Compound & Method & GB segregation free energy [eV] & Strongest segregation energy [eV] & Volume misfit of the solute atom [Å³] \\
\hline
I dissolved in Cu at 700 K & DFT-r2SCAN & -1.25 & -1.49 & 16.4 \\
La in Cu at 800 K & DFT-r2SCAN & -1.87 & -2.42 & 22.4 \\
Mn dissolved in Cu at 550 K & DFT-r2SCAN & -0.234 & -0.346 & 3.48 \\
La dissolved in Ag at 750 K & DFT-r2SCAN & -0.918 & -1.13 & 19.2 \\
Be dissolved in Cu at 550 K & DFT-r2SCAN & -0.410 & -0.595 & -2.80 \\
Na in Cu at 550 K & DFT-r2SCAN & -0.758 & -0.889 & 7.10 \\
Sr dissolved in Cu at 900 K & DFT-r2SCAN & -1.94 & -2.33 & 20.6 \\